Simulation summary

We ran LAK on r2SCAN geometries on an O atom (bonded to 2 In and 1 Ga; to 2 In and 2 Ga without the defect; 2.66 Å from the defect) at an O vacancy holding two H (charge +2; as one H on metal and a hydroxyl; the missing O was bonded to 1 In, 1 Ga and 1 Zn; nearest metals Ga at 1.8 Å, In at 2.1 Å, Zn at 2.6 Å, Ga at 3.1 Å and Zn at 3.8 Å) in low-density amorphous InGaZnO4 (4.75 g/cm³) (remark: such values missed their lab check; a learned potential made the glass) and found that its ¹⁷O C_Q is 4.65 MHz.

We ran r²SCAN on CuBe intermetallic (No. 221) (remark: not checked against measurements) and found that its ρλ at constant λ is 6.35 ×10⁻¹⁶ Ω m².

We ran CCSD(T)//PBE0-D3(BJ) on the gas-phase reaction AlMe2(OiPr) + H2O → AlMe2(OH) + iPrOH (remark: not checked against measurements; the saddle lies below the separated products; the reactants first form a complex; the barrier from the reactants' complex may be much higher) and found that its one-step activation enthalpy at 298 K relative to the separated reactants is -55.2 kJ mol⁻¹.

When a Ga atom (bonded to 4 O; 3.95 Å from the defect) at an O vacancy holding two H (charge +2; as one H on metal and a hydroxyl; the missing O was bonded to 2 Ga and 1 Zn; nearest metals Ga at 1.8 Å, Zn at 1.9 Å, Ga at 2.0 Å, Ga at 3.2 Å and Ga at 3.4 Å) in amorphous InGaZnO_x (In/Ga/Zn molar ratio 1/1/4) is calculated with r²SCAN (remark: not checked against measurements; a learned potential made the glass; without the cell's charged background, about 0.2 eV higher per unit of positive charge; with the core hole its sign may differ), the Ga 1s binding energy shift without final-state effects, relative to the Ga average in the defect-free film is 0.11 eV and the Ga 1s binding energy shift in the initial-state approximation, relative to the same atom without the defect is -0.24 eV.

We ran HSE on the point defect N_O in wurtzite zinc(II) oxide (No. 186) (charge +2, spin 1/2, about Cs symmetry, nucleus: Zn with 4 O at 1.92 to 2.00 Å, 2.68 Å from the atom with the most spin) (remark: this charge is never the stable one) and found that its zinc-67 nuclear quadrupole coupling constant (NQCC) is 27.2 MHz, its electric field gradient asymmetry parameter is 0.12, its spin density integrated over the atom's Voronoi cell is 0.001 electrons, its net s-electron spin within the atom's projector augmented-wave sphere is -0.001 electrons, its p contribution to the site's PAW-sphere spin magnetisation is -0.002 electrons and its d-orbital spin population in the atom's PAW sphere is 0.004 electrons.

When gaseous MoCl(CO)5 (name: pentacarbonylchloromolybdenum) is calculated with ωB97X-D3(BJ), the minimum Hirshfeld spin population on a single CO ligand is 0.03 and the max. Hirshfeld spin population per carbonyl ligand is 0.14.

When (cyclopentadienyl)tris(dimethylamido)hafnium adsorbed on a full inhibitor layer of butanethiol (bound by BuSH → C4H9S* + ½ H2; 5.7 per nm²) on bare Ru(0001) (1.57 nm² cell) is calculated with transition-state theory on optB88-vdW//r2SCAN+rVV10 (remark: not checked against measurements; with estimated vibrations), the log10 of the molecular desorption rate constant in s⁻¹ at 150 °C is 9.7, the log10 of the molecular desorption rate constant in s⁻¹ at 250 °C is 11.5 and the log10 of the molecular desorption rate constant in s⁻¹ at 350 °C is 12.7.

When the electron-attachment-induced cleavage of vapor-phase VCl2 into neutral VCl and the atomic chlorine anion is calculated with r2SCAN-D4//ωB97X-D3(BJ) (remark: not checked against measurements), the thermodynamic threshold energy at 0 K is 1.18 eV.

When gaseous SbFCl2 (name: dichlorofluoroantimony) is calculated with r2SCAN-D4//ωB97X-D3(BJ) (remark: not checked against measurements), the vertical ionisation energy (VIE) is 10.77 eV, the adiabatic ionization potential is 10.57 eV, the vertical electron affinity is 0.41 eV, the EA_ad is 1.77 eV and the vertical detachment energy of the anion is 3.40 eV.

When the gas-phase reaction SrEt2 → SrHEt + C2H4 is calculated with transition-state theory on CCSD(T)//PBE0-D3(BJ) (remark: not checked against measurements; the saddle lies below the separated products), the log10 of the high-pressure-limit unimolecular rate constant k∞ in s⁻¹ at 200 °C is 3.9, the log10 of the high-pressure-limit unimolecular rate constant k∞ in s⁻¹ at 300 °C is 5.5 and the log10 of the high-pressure-limit unimolecular rate constant k∞ in s⁻¹ at 400 °C is 6.7.

When the point defect Rh_Hf in monoclinic hafnia (net spin moment: 1 μB for charge 0, 0 μB for charge -1) is calculated with r²SCAN (remark: the host also self-traps holes; such energies were too low in their lab check), the photon energy of vertical emission on hole capture at charge -1, if radiative is 0.60 eV and the E_abs for hole photoemission to the valence band from q = 0 (vertical) is 2.13 eV.

When t-phase ZrO2 (space group P42/nmc) with 18.8 cation% Si (stress-free, Zr26Si6O64 SQS supercell, one configuration) is calculated with r²SCAN (remark: not checked against measurements; the tetragonal cell is distorted, and is tetragonal only on average), the min(apc, bpc, cpc) is 5.011 Å, the intermediate pseudo-cubic cell parameter is 5.046 Å and the largest of the three pseudocubic cell lengths is 5.259 Å.

When the band of the N-H stretch of hydrogen-bonded NH3 bonded to Ga (the 3rd highest in wavenumber of 3 such; 3 modes per cell) on GaN(0001) slab with its topmost Ga atoms present as 75% Ga–NH2 and 25% Ga–NH3 (cell covering 1.0 square nanometres) is calculated with rev-vdW-DF2 (remark: the slab has an unscreened polarization field), the harmonic freq. (intensity-weighted avg.) is 2922 cm-1.

When a Cl atom (bonded to 3 Mo of the surface) of the adsorbed product of the step SiH2Cl2 → SiH2Cl* + Cl* on clean Mo(110) surface (at a coverage of 0.89/nm²) is calculated with r2SCAN ΔSCF on r2SCAN+rVV10 geometries (remark: not checked against measurements; the product may have lower forms), the Cl 2p3/2 binding energy plus the adsorbate-free surface's work function minus the 2p3/2 binding energy of Cl bonded to Si in gaseous SiH2Cl2 is -2.42 eV, the initial-state contribution to the Cl 2p3/2 core-level shift relative to Cl bonded to Si in gas-phase SiH2Cl2, with the work function of the adsorbate-free surface added is 0.98 eV and the core-hole screening part of the Cl 2p3/2 CLS relative to Cl bonded to Si in an isolated SiH2Cl2 molecule, with the pre-adsorption surface work function added to the binding energy is -3.40 eV.

We ran transition-state theory on r2SCAN+rVV10 on the reaction N-H* + HfCl4 → N-HfCl3* + HCl on NH2-terminated α-cristobalite SiO2(101) (4.9 NH2/nm²) (1.63 nm² surface unit cell, gas-phase pressure of 10 Pa) (remark: this method missed its lab check on sticking probabilities; the slab has a lower form; the surface is metastable, as it has a lower form) and found that its Arrhenius activation energy of the reaction from the adsorbed state at 250 °C is 1.05 eV, its log10(A / s⁻¹) for the reaction from the adsorbed state at 250 °C is 11.6, its log10 of the surface reaction rate constant relative to the adsorbed state, k in s⁻¹, T = 250 °C is 1.5, its base-10 logarithm of the reverse rate coefficient in s⁻¹ at 250 °C is 11.9 and its log10 γ (γ = reaction probability per collision) at 250 °C is -0.7.

When a random bcc Mo0.5Ta0.5 alloy is calculated with r²SCAN, the ⟨q_Bader(Mo)⟩ is -0.31 e and the ⟨q_Bader(Ta)⟩ is 0.31 e.

When gaseous Ru(C2H4)(CO)2⁺ (doublet, cation of: dicarbonyl(ethylene)ruthenium) is calculated with ωB97X-D3(BJ), the minimum Hirshfeld spin population on a single CO ligand is 0.00 and the max. Hirshfeld spin population per carbonyl ligand is 0.01.

We ran LDA on r2SCAN geometries on glide on (10-11) with slip vector 1/3[-12-10] in zinc (No. 194) (remark: not checked against measurements) and found that its unstable SFE with both in-plane and out-of-plane relaxation is 520 mJ/m².

When a surface In atom (bonded to 3 P, and to S of the adsorbate; 0.4 Å below the adsorbate-free surface's top heavy atom) beside intact adsorbed EtSH on bare (110) face of InP (at a coverage of 0.68/nm²) is calculated with PBEsol ΔSCF on r2SCAN+rVV10 geometries (remark: its lab check passed, but had no case like this; its calibration, in a metal, may not carry over), the BE(In 3d5/2) relative to E_vac of the surface prior to adsorption (single-line experimental calibration) is 449.20 eV.

When an O atom (bonded to 1 In and 2 Ga at 1.88 to 2.12 Å) in amorphous InGaZnO_x (In/Ga/Zn molar ratio 2/2/1) (defect-free quenched configuration #7) is calculated with LAK on r2SCAN geometries (remark: such values missed their lab check; a learned potential made the glass), the ¹⁷O C_Q is 4.95 MHz.

When the reaction H(g) + CH3* → CH2* + H2(g) (abstraction by a radical) at a surface Si atom at a step's edge on stepped 4H-SiC(000-1) surface with bilayer steps, H-terminated except at the reaction site (H bonded to a neighbouring Si, A = 2.62 nm² per cell) is calculated with HSE06-D3(BJ)//r2SCAN+rVV10 (remark: r2SCAN+rVV10 missed its lab check on barriers; a barrierless path may exist), the activation barrier from the adsorbed state is 0.28 eV, the transition-state energy relative to the separated reactants is 0.25 eV, the reverse barrier from the adsorbed products is 0.42 eV and the overall reaction barrier, maximum energy rise from any state to a subsequent state, including product desorption is 0.28 eV.

When one Pd atom on free-standing monolayer 1H-MoS2 with a 21.8° tilt boundary of pentagons and heptagons, with S-S bonds is calculated with RPBE on r2SCAN+rVV10 geometries (remark: the same calculation in r2SCAN+rVV10 missed its lab check), the E_bind at the most favourable binding site, free-atom reference, positive when bound is 2.54 eV, the transition-state energy relative to the isolated atom, for passage through the sheet is -1.51 eV, the most favorable site energy, adatom on the perfect sheet as reference is -1.01 eV and the energy at the top of the pass-through path measured from the adatom state on the pristine monolayer is 0.02 eV.

When wurtzite AlN doped with 16.7% B on the cation sites ((0001) film, +2% epitaxial strain, one Al40B8N48 SQS supercell, single-domain state) is calculated with r2SCAN+rVV10 (remark: not checked against measurements), the piezoelectric stress constant e33 is 1.83 C m⁻², the piezoelectric stress constant e31 is -0.33 C m⁻², the piezoelectric stress constant e15 is 0.27 C m⁻² and the effective piezoelectric stress coefficient e31,f of a clamped film is -0.92 C m⁻².

When SiClF adsorbate on NiSi2(111), Si-terminated is calculated with rev-vdW-DF2, the shortest Si_ads–Si_surf distance is 2.43 Å, the fluorine–silicon bond length in the adsorbate is 1.62 Å and the silicon–chlorine bond length in the adsorbate is 2.08 Å.

We ran HSE06 (relaxed in HSE06) + transition-state theory with r2SCAN prefactors on H interstitial in 1:3:2 (In:Ga:Zn) amorphous In-Ga-Zn oxide (mean over samples) (remark: a learned potential made the glass; the activation energy is too high, to judge by measurements) and found that its base-10 logarithm of the defect diffusivity in cm²/s at 100 °C in the +1 charge state is -19.0, its base-10 logarithm of the defect diffusivity in cm²/s at 200 °C in the +1 charge state is -15.2, its base-10 logarithm of the defect diffusivity in cm²/s at 300 °C in the +1 charge state is -12.8 and its base-10 logarithm of the defect diffusivity in cm²/s at 400 °C in the +1 charge state is -11.1.

When a Ru atom (in O4Ru; bonded to 4 O, and to Si of the surface) of reacted RuO4 (split into Ru (on Si) and 4 × O (on Si)) on Si(100)-(2×1):Cl with Cl–Si–Si–Cl dimers (at a coverage of 0.85/nm²) is calculated with HSE06 ΔSCF on r2SCAN+rVV10 geometries (remark: not checked against measurements; other products may be lower; less sure, as electrons probably drifted into a level that the hole pulls down; less sure for a transition metal in a compound), the Ru 3d5/2 CLS relative to Ru coordinated to 4 O in an isolated RuO4 molecule is -11.83 eV.

When Y/Nb co-doped tetragonal ZrO2 (P42/nmc) with 12.5% Y and 12.5% Nb on the cation sites (stress-free, Zr24Y4Nb4O64 SQS supercell, one configuration) is calculated with HSE (remark: not checked against measurements), the calculated bandgap (counting any defect levels) is 5.0 eV.

We ran HSE06 ΔSCF on r2SCAN+rVV10 geometries on a surface N atom (bonded to 2 H, and to C of the adsorbate; accepting an H bond from O; 0.3 Å below the adsorbate-free surface's top heavy atom) beside reacted MeCHO (turned into C2H6NO (with NH2 from the slab, on Si)) on amorphous Si2N2O with 1.7 NH2, 3.4 OH and 3.4 NH per nm² (at a coverage of 0.85/nm²) (remark: its lab check passed, but had no case like this; one small patch, and a learned potential made the glass; the surface is metastable, as it has a lower form; other products may be lower) and found that its BE(N 1s) relative to E_vac of the surface prior to adsorption (single-line experimental calibration) is 404.18 eV and its N 1s core-level shift with respect to the substrate line is 1.92 eV.

When t-phase ZrO2 (space group P42/nmc) with 6.25 cation% Ge (lattice-matched to the polar phase's (111) plane under -2% biaxial strain, own minimum-energy orientation, cation disorder from a single Zr30Ge2O64 SQS) is calculated with GGA-PBEsol (remark: not checked against measurements), the mean high-frequency relative permittivity is 5.46.

We ran r2SCAN ΔSCF on a Ga atom (neighbours O at 1.80, 1.81, 1.86 and 1.86 Å; nearest metal Ga at 3.12 Å) in amorphous InGaZnO_x (In/Ga/Zn molar ratio 2/1/2) (defect-free quenched configuration #1) (remark: not checked against measurements; a learned potential made the glass) and found that its Ga 2p BE shift vs. mean Ga BE of the defect-free film is -0.27 eV.

We ran ωB97M-V/C-PCM//B3LYP-D4 on H3PO4-assisted hydrolysis of the Si–N bond in the silicon nitride cluster model Si(OH)2F-NHSiH3 in aqueous solution (3 additional explicit H₂O, etchant at 1 mol L⁻¹, associative reaction path) (remark: this method missed its lab check) and found that its G(reactant complex) − G(separated reactants) at 25 °C is 39.0 kJ mol⁻¹, its G_rel of the 1st TS (forming Si–O bond, 25 °C, zero at separated reactants) is 34.9 kJ mol⁻¹, its Gibbs energy change from the separated reactants to the first intermediate (adduct) at 25 °C is 36.7 kJ mol⁻¹, its ΔG(separated reactants → TS2) at 25 °C (H transfer) is 42.7 kJ mol⁻¹, its relative free energy at 25 °C of the adduct formed as the second intermediate, with the sum of the isolated reactants set to zero is 40.2 kJ mol⁻¹ and its G_rel of the 3rd intermediate (adduct, T = 25 °C, zero at isolated reactants) is 15.3 kJ mol⁻¹.

We ran HSE06 on r2SCAN geometries on a Zn atom (bonded to 4 O; 3.02 Å from the defect) at interstitial H (charge +1; as a hydroxyl; nearest metals Ga at 2.4 Å, In at 2.6 Å, In at 2.9 Å, Zn at 3.0 Å and Ga at 3.1 Å) in amorphous InGaZnO_x (In/Ga/Zn molar ratio 2/3/1) (remark: such values missed their lab check; a learned potential made the glass; includes a lasting rearrangement of the glass) and found that its C_Q (e²qQ/h) of ⁶⁷Zn is -3.8 MHz.